Computed values

## cubic F<sub>2</sub>Sr, +1% biaxial strain in the (110) plane, other dimensions held
PBEsol results
elastic strain energy: 1.618 meV/atom
avg. in-plane stress (+ = tension): 1.595 GPa

## Al<sub>3</sub>N<sub>8</sub>V<sub>3</sub> [P-6], +0.75% shear strain between [1-100] and [0001]
LDA results
elastic strain energy: 0.095 meV/atom
shearing stress (τ): 0.324 GPa

## MoN<sub>5</sub>Ti<sub>3</sub>Zr [R3m], -2.4% biaxial strain in the (0001) plane
PET-OMat-S (machine-learned potential) results
elastic strain energy: 13.49 meV/atom
avg. in-plane stress (+ = tension): -9.064 GPa

## MgSe<sub>2</sub>Zn [P3m1], +1.6% biaxial strain in the (0001) plane
PET-MAD-S 1.6 (machine-learned potential) results
elastic strain energy: 3.772 meV/atom
avg. in-plane stress (+ = tension): 1.505 GPa

## WTeSe, sheet, +0.75% biaxial strain in its plane
PET-OMat-S (machine-learned potential) results
elastic strain energy: 1.415 meV/atom
average in-plane stress (tensile positive): 0.881 N/m

## S<sub>2</sub>ScTl [P6<sub>3</sub>/mmc], +2.4% biaxial strain in the (10-10) plane
PET-OMat-S (machine-learned potential) results
elastic strain energy: 8.378 meV/atom
avg. in-plane stress (+ = tension): 2.281 GPa

## MoO<sub>9</sub>W<sub>2</sub> [Cmmm], +1.5% uniaxial strain along [001], other dimensions held
PBEsol results
elastic strain energy: 5.425 meV/atom
tension-positive uniaxial stress: 7.947 GPa

## Ni2GeSi [Pmc21], -3.6% uniaxial strain along [100], other dimensions held
RPBE results
remark: doubtful: it includes the strain energy of another functional's geometry
elastic strain energy: 43.19 meV/atom

## GeSn [Imm2], +2.4% biaxial strain in the (100) plane, other dimensions held
GFN1-xTB (tight binding) results
elastic strain energy: 13.59 meV/atom
avg. in-plane stress (+ = tension): 3.052 GPa

## CuF<sub>2</sub>, two-dimensional structure, -1.2% biaxial strain in its plane
PET-OMat-S (machine-learned potential) results
elastic strain energy: 1.108 meV/atom
average in-plane stress (tensile positive): -0.491 N/m

## Sb2SSeI2, sheet, +3% biaxial strain in its plane
PET-MAD-S 1.6+D3(BJ) (machine-learned potential) results
elastic strain energy: 4.400 meV/atom
average in-plane stress (tensile positive): 0.700 N/m

## Co2NiSi6 [P-3m1], -1.5% biaxial strain in the (0001) plane
PBEsol results
remark: doubtful
elastic strain energy: 6.253 meV/atom

## Mn<sub>5</sub>Sn<sub>2</sub>Ti [Amm2], +3% biaxial strain in the (100) plane
PET-OMat-S (machine-learned potential) results
elastic strain energy: 11.79 meV/atom
avg. in-plane stress (+ = tension): 3.882 GPa

## La<sub>2</sub>LuO<sub>6</sub>Sc [Pm], +1% uniaxial strain along [001], other dimensions held
PBE results
elastic strain energy: 0.660 meV/atom
tension-positive uniaxial stress: 1.733 GPa

## InN<sub>3</sub>Sc<sub>2</sub> [P-3m1], +3% biaxial strain in the (0001) plane
r²SCAN+D3(BJ) results
elastic strain energy: 29.82 meV/atom
avg. in-plane stress (+ = tension): 13.01 GPa

## GeRu<sub>4</sub>Si<sub>3</sub> [R3], +1% biaxial strain in the (0001) plane
PET-OMAD-S (machine-learned potential) results
elastic strain energy: 3.080 meV/atom
avg. in-plane stress (+ = tension): 3.692 GPa

## wurtzite CdSe [P6<sub>3</sub>mc], -0.8% biaxial strain in the (0001) plane
PW91 results
elastic strain energy: 0.737 meV/atom
avg. in-plane stress (+ = tension): -0.595 GPa

## Al<sub>4</sub>Cu<sub>3</sub>Ni [Pmmm], +3.6% uniaxial strain along [100], other dimensions held
PET-OMat-S (machine-learned potential) results
elastic strain energy: 6.578 meV/atom
tension-positive uniaxial stress: 4.349 GPa

## S<sub>2</sub>W [P6<sub>3</sub>/mmc], -2.4% biaxial strain in the (0001) plane
PET-MAD-S 1.6+D3(BJ) (machine-learned potential) results
elastic strain energy: 21.45 meV/atom
avg. in-plane stress (+ = tension): -8.089 GPa

## AgAl<sub>3</sub>Cu<sub>3</sub>Pt<sub>5</sub> [P2/m], -3% biaxial strain in the (100) plane, other dimensions held
EAM (force field) results
remark: doubtful: it relaxed to a cell whose proportions differ from the given one's by over 8%
elastic strain energy: 33.62 meV/atom
avg. in-plane stress (+ = tension): -13.26 GPa

## FePt<sub>3</sub> [Cmmm], +1.5% biaxial strain in the (001) plane
MEAM (force field) results
elastic strain energy: 6.442 meV/atom
avg. in-plane stress (+ = tension): 4.785 GPa

## wurtzite GeSi, -0.75% uniaxial strain along [1-100]
PBEsol results
elastic strain energy: 0.597 meV/atom
tension-positive uniaxial stress: -1.163 GPa

## InS [P-6m2], +3% biaxial strain in the (0001) plane
PBE+D3(BJ) results
elastic strain energy: 11.48 meV/atom
avg. in-plane stress (+ = tension): 2.449 GPa

## rhombohedral InSe, +0.8% uniaxial strain along [11-20]
HSE06+D3(BJ)-ATM results
remark: doubtful: it includes the strain energy of another functional's geometry
elastic strain energy: 1.256 meV/atom